DFT results

Task: estimate the r2SCAN result for CrReB₂ in Amm2, no. 38.
Answer: ρ 11.84 g/cm^3, mean nearest-neighbour distance 2.011 Å, a-axis lattice constant 2.975 Å, unit-cell parameter b 2.994 Å, lattice constant c 8.187 Å and avg. NN distance at the Re site (7 neighbors) 2.270 Å

Q: What does PBEsol give for Pb₂Cd₂SSe₂Te in Amm2, no. 38?
A: The ρ is 5.971 g/cm^3, the mean nearest-neighbour distance is 2.705 Å, the a-axis lattice constant is 4.453 Å, the unit-cell parameter b is 9.332 Å, the lattice constant c is 12.81 Å and the avg. NN distance at the Pb site (4 neighbors) is 2.939 Å.

Task: estimate the r2SCAN result for WTi in I4/mmm, no. 139.
Answer: ρ 11.92 g/cm^3, mean nearest-neighbour distance 2.730 Å, a-axis lattice constant 4.494 Å, lattice constant c 12.78 Å and avg. NN distance at the W site (8 neighbors) 2.737 Å

Task: estimate the r2SCAN result for AlInCdSe₄ in I-4, no. 82.
Answer: ρ 4.826 g/cm^3, mean nearest-neighbour distance 2.467 Å, a-axis lattice constant 5.985 Å, lattice constant c 10.95 Å and avg. NN distance at the Cd site (4 neighbors) 2.661 Å

Task: estimate the r2SCAN result for Co2FeZn in P4/mmm.
Answer: ρ 8.569 g/cm^3, mean nearest-neighbour distance 2.472 Å, a-axis lattice constant 3.927 Å, lattice constant c 3.004 Å and avg. NN distance at the Zn site (8 neighbors) 2.472 Å

Q: What does r2SCAN give for Ag₃Si₂ in R-3m, no. 166?
A: The ρ is 7.707 g/cm^3, the mean nearest-neighbour distance is 2.733 Å, the a-axis lattice constant is 2.930 Å, the lattice constant c is 33.01 Å and the avg. NN distance at the Ag site (12 neighbors) is 2.864 Å.

Q: What does r2SCAN give for ordered Mg₀.₂₅Zn₀.₇₅O in Pmm2, no. 25?
A: The ρ is 5.005 g/cm^3, the mean nearest-neighbour distance is 1.967 Å, the a-axis lattice constant is 3.228 Å, the unit-cell parameter b is 6.441 Å, the lattice constant c is 4.539 Å and the avg. NN distance at the O site (4 neighbors) is 1.972 Å.

Q: What does PBEsol give for Be₂LiNaAs₂ in P-3m1, no. 164?
A: The ρ is 3.279 g/cm^3, the mean nearest-neighbour distance is 2.441 Å, the a-axis lattice constant is 3.787 Å, the lattice constant c is 8.067 Å and the avg. NN distance at the As site (3 neighbors) is 2.188 Å.